Computed values

Compound	System	Method	Remark	ΔBE(Ru 3d5/2) vs. the substrate peak [eV]	Initial-state term of ΔEB(Ru 3d5/2) relative to the substrate line [eV]	Final-state relaxation term in BE(Ru 3d5/2) − BE(substrate Ru 3d5/2) [eV]
bare, unpassivated (110) RuAl	surface Ru atom (bonded to 6 Al and 4 Ru, and to C of the adsorbate; 0.1 Å above the adsorbate-free surface's top heavy atom) beside intact adsorbed CF3, surface coverage 1.00 nm⁻²	r2SCAN ΔSCF on r2SCAN+rVV10 geometries	its lab check passed, but had no case like this; at best metastable, as a reacted form is lower	0.35	0.36	-0.01